1. InGaZnO$_{4}$ (amorphous, low density, 5.24 g/cm³), O atom (bonded to 2 Ga and 1 Zn at 1.83 to 1.89 Å), defect-free quenched configuration #4: HSE06 on r²SCAN geometries (remark: such values missed their lab check; a learned potential made the glass) ¹⁷O quadrupole coupling constant (C_Q) 4.90 MHz